Computed values

At the the free ion's multiplets level, Eu3InO (space group Pm-3m) shows an effective magnetic moment of the free f ion at room temperature of 7.9 μB.